formula, method, remark, activation energy for adatom hopping along the easiest direction [eV]
single Mo adatom on a 1-ML pseudomorphic Zn overlayer on Cu(111), RPBE, not checked against measurements; functionals disagree on its spin; the added element's arrangement is assumed, 0.474
isolated Mo adatom on Ru(0001) with 25% Zr in the top layer, r²SCAN+rVV10, not checked against measurements; the added element's arrangement is assumed, 2.128